First-principles data

With PBEsol on HSE06 geometries, we obtain for interstitial Co in monoclinic HfO2 (P21/c) (charge 0, spin 1/2, about C1 symmetry, nucleus: Hf with 7 O at 2.04 to 2.25 Å, 4.88 Å from the atom with the most spin) (remark: hardly checked against measurements for such a metal; the orbital term is left out, and may be large; the isotropic part lacks core polarization) a ¹⁷⁷Hf isotropic hyperfine parameter a_iso of -5.07 MHz and a ¹⁷⁷Hf anisotropic hyperfine parameter b (A∥ = a + 2b) of -0.18 MHz.